## beta-Si3N4 in P63/m, Pd on Si's site, charge -3, spin 1/2, about C1 symmetry, nucleus: N with 2 Si at 1.65 Å and 1 Pd at 2.13 Å, 2.13 Å from the atom with the most spin
PBEsol on HSE06 geometries results
isotropic ¹⁴N hyperfine coupling a: 46.9 MHz
axial ¹⁴N hyperfine coupling b (A∥ = a + 2b): 7.96 MHz
quadrupole coupling eQVzz/h of ¹⁴N: -2.06 MHz
net spin on the atom (in its Voronoi cell): 0.170 electrons

## Si(100)-2×1 fully terminated by H–Si–Si–H dimers, reaction Si-H* + Cu(hfac)(vtms) → Si-Cu(vtms)* + Hhfac (ligand exchange on a hydrogen-ended surface; vtms = vinyltrimethylsilane), 1.18 nm² cell
HSE06-D3(BJ)//r2SCAN+rVV10 with a ωB97M-V cluster correction results
remark: not checked against measurements
adsorption energy before reaction (negative if bound): -0.82 eV
reaction energy (from the separated reactants to the separated products): 0.56 eV
reaction energy (from the separated reactants to the adsorbed products, before desorption): 0.12 eV
desorption energy of the gaseous product: 0.44 eV

## TiC in Fm-3m, No. 225, bound I–vacancy pair, with the vacancy on the Ti site,, I next to 6 C
r2SCAN meta-GGA results
remark: not checked against measurements; the small cell strains the interstitial, raising its energy; the lone vacancy reconstructs, with host C displaced off the lattice sites
binding energy of interstitial I to the vacancy (positive if they attract, without zero-point energy): 5.93 eV
binding energy of interstitial I to the vacancy (positive if they attract, with zero-point energy): 5.95 eV

## pristine C54 TiSi2(001), C atom (bonded to H, 2 C and Ru, and to Ti of the surface) of intact adsorbed RuCp2, coverage 0.64 per nm²
r2SCAN ΔSCF on r2SCAN+rVV10 geometries results
remark: not checked against measurements; the thin slab distorts; the surface is metastable, as it has a lower form; partly dissociated, with a bond stretched by over 18%; a bond of the surface opens
core-level C 1s binding-energy shift (relative to C bonded to H, 2 C and Ru in gaseous RuCp2, after adding the adsorbate-free surface's work function): -1.93 eV
initial-state part of the C 1s shift (relative to C bonded to H, 2 C and Ru in gaseous RuCp2, after adding the adsorbate-free surface's work function): 0.49 eV
final-state (screening) part of the C 1s shift (relative to C bonded to H, 2 C and Ru in gaseous RuCp2, after adding the adsorbate-free surface's work function): -2.42 eV

## reaction Co(iPr-amd)2* + H* → Co(iPr-amd)* + HiPr-amd* on Co/Si-terminated CoSi2(110), HiPr-amd: N,N'-diisopropylacetamidine, iPr-amd: N,N'-diisopropylacetamidinate
rev-vdW-DF2 results
remark: this method puts whole depositions too far uphill
reaction energy (each species adsorbed separately): -3.00 eV

## single In adatom at a triangular-microfacet step edge (B step) on the (111) face of Al
r2SCAN+rVV10 results
energy at the step's foot relative to the terrace: -0.493 eV

## chlorinated α-Al2O3(0001) (terminal Cl: 5.1 nm⁻², bridging OH: 5.1 nm⁻²), etch step *AlCl + HF(g) → *AlCl-F + H (on 1 O) (HF splitting its H-F bond), 1.37 nm² cell
HSE06-D3(BJ)//r2SCAN+rVV10 results
remark: the saddle may be that of another motion
theoretical gap of the thin slab with its surface states (at the transition state): 6.60 eV

## gaseous GaH2, name: gallium dihydride
binary-encounter-Bethe (BEB) theory on Hartree-Fock orbitals with an ωB97M-V threshold results
remark: this method missed its lab check
peak total electron-impact ionization cross section: 4.39 Å²